Within r2SCAN+rVV10, a single gold adatom at a close-packed step of Pt(100) (remark: this method missed its lab check on barriers; the program warned about an electronic state) is found to have a hopping barrier on the upper terrace of 0.646 eV, a hopping barrier along the step's foot of 0.423 eV, a barrier for descending the step by a hop, from its upper edge of 0.669 eV, a Ehrlich-Schwoebel barrier by a hop (descent saddle less terrace saddle) of 0.006 eV, a barrier for descending the step by exchange, from its upper edge of 1.226 eV and a Ehrlich-Schwoebel barrier by exchange (descent saddle less terrace saddle) of 0.563 eV. a single bismuth adatom at a close-packed step of Rh(100) was studied in r2SCAN+rVV10 (remark: this method missed its lab check on barriers; the program warned about an electronic state; the slab's magnetism may be an artefact), where its hopping barrier on the upper terrace equals 0.897 eV, its hopping barrier along the step's foot equals 0.522 eV, its barrier for descending the step by a hop, from its upper edge equals 1.322 eV, its Ehrlich-Schwoebel barrier by a hop (descent saddle less terrace saddle) equals 0.507 eV, its barrier for descending the step by exchange, from its upper edge equals 1.514 eV and its Ehrlich-Schwoebel barrier by exchange (descent saddle less terrace saddle) equals 0.699 eV.